HSE06 on r2SCAN geometries predicts that a Ga atom (neighbours O at 1.79, 1.85, 1.87 and 1.89 Å; nearest metal Zn at 3.12 Å; 4.51 Å from the defect) at an O vacancy (charge +1; the missing O was bonded to 1 In, 1 Ga and 2 Zn; nearest metals Ga at 1.9 Å, In at 2.2 Å, Zn at 2.4 Å, Zn at 2.6 Å and Ga at 3.4 Å) in amorphous InGaZnO4 (cooled at 270 K/ps) (remark: a learned potential made the glass; this form is never the stable one in HSE06) has an integrated s spin density within the atom's PAW sphere of 0.003 electrons, an α minus β p-electron population in the atom's PAW sphere of 0.003 electrons and an atomic d spin population ρd within the PAW radius of 0.001 electrons.